Computed values

| formula | symmetry | system | functional | remark | result |
|---|---|---|---|---|---|
| Nb2WS5Se | Cm | - | rVV10 | - | lowest optical phonon at the zone centre (negative if imaginary) 124.8 cm⁻¹ |
| Na2CdSnCl6 | R3 | Se substituting for Cl (site 1 of 2), 1 in 24 | HSE06 | - | lattice constant a 6.999 Å; lattice constant c 18.84 Å; mean distance from the doped site to its 4 nearest neighbours 2.750 Å; change in volume per atom 0.144 % |
| BaTaSe3 | P63/mmc | (10-10) surface, 18.4 Å film | PBEsol | - | density of states within about 0.2 eV of the Fermi level 0.376 states/eV per atom |
| Hf2TaMoSi2 | Pmc21 | Zr substituting for Ta, 1 in 4 | MS-B86bl | - | density of states within about 0.4 eV of the Fermi level 0.360 states/eV per atom |
| Hf4TaSSe9 | P1 | neutral vacant Se site (site 9 of 9), 30-atom simulation cell | HISS | - | density of states within about 0.4 eV of the Fermi level 0.086 states/eV per atom |
| CaMg2MnSe4 | Fmmm | neutral vacant Ca site, 32-atom cell, μ_i = μ_i(pure element) | MS0 | doubtful: it includes the strain energy of another functional's geometry | formation energy 4.22 eV |
| Ti2TaSb | P4_2/mmc | Hf replacing Ta, 1-in-8 replacement | optB88-vdW | doubtful: it includes the strain energy of another functional's geometry | substitution energy -0.22 eV |
| ScPt2Zn | I-4m2 | neutral Sc-on-Pt antisite defect (site 2 of 2), 36-atom simulation cell | SOGGA | - | density of states within about 0.4 eV of the Fermi level 0.359 states/eV per atom |
| Zr2O | P-3m1 | N replacing O, 1-in-9 replacement | r2SCAN+D3(BJ)-ATM | - | density of states within about 0.4 eV of the Fermi level 0.338 states/eV per atom |
| Ga2AlAs3 | Cc | C replacing As (site 3 of 3), 1-in-24 replacement | WC | doubtful: it includes the strain energy of another functional's geometry | substitution energy 2.42 eV |
| Hf2VGe2 | P4/mbm | - | mBEEF | - | density of states within about 0.4 eV of the Fermi level 0.581 states/eV per atom |
| Al3PO7 | R3m | neutral vacant Al site, 33-atom simulation cell | vdW-DF-C09 | - | net spin moment of the cell 3 μB; largest spin moment on one atom 0.653 μB |